Simulation summary

## O vacancy with added H near the interface of orthorhombic Hf0.5Zr0.5O2(100) on amorphous SiO2, 0.7 Å from interface 1, on the orthorhombic Hf$_{0.5}$Zr$_{0.5}$O$_{2}$ side
r2SCAN results
remark: one site in one model; the passivant doesn't stay bonded at the defect; its depth differs with its charge; not checked against measurements
E$_{b}$(H) at constant q = +2 (vs. free H atom, E$_{b}$ > 0 means bound): 1.20 eV

## Al in place of one Mo atom 2.3 Å below the stepped Mo(321) surface
r2SCAN+rVV10 on rescaled rev-vdW-DF2 geometries results
remark: the same calculation in rev-vdW-DF2 missed its lab check on pure metals
substitutional formation energy E$_{form}$ (Al supplied by solid aluminum, Mo removed to solid molybdenum): -0.52 eV
E$_{seg}$ (vs. equivalent site 4.0 Å deep, negative when this site is preferred): 0.04 eV